DFT results

Compound	Symmetry	Method	C44 [GPa]	C55 [GPa]	C66 [GPa]
TiTa4B6	Cmmm, No. 65	r²SCAN	254	273	230